{"compound": "hexagonal cadmium sulphide", "system": "-0.75% biaxial strain in the (0001) plane", "method": "DFT (PBE)", "remark": "doubtful", "static dielectric constant ε0": 10.0, "lab value": "unstrained CdS (P63mc): static permittivity = 9.02 (300 K, for shear acoustic mode)"}
{"compound": "yttrium orthoferrite (YFeO3)", "space_group": "Pm-3m", "method": "DFT (PBEsol)", "lowest optical-branch frequency at the BZ center (negative for an imaginary mode) [1/cm]": -107.1}
{"compound": "barium zirconium titanium oxide (Ba2ZrTiO6)", "space_group": "P4/mmm", "system": "+1.5% uniaxial strain along [110]", "method": "DFT (PBEsol)", "remark": "doubtful", "harmonic mean of the directional hole effective masses [m_0]": 1.285}
{"compound": "tantalum niobium oxide (TaNbO5)", "space_group": "P2/m", "system": "-1% biaxial strain in the (100) plane", "method": "DFT (PBEsol)", "remark": "doubtful", "harmonic mean of the directional hole effective masses [m_0]": 4.787}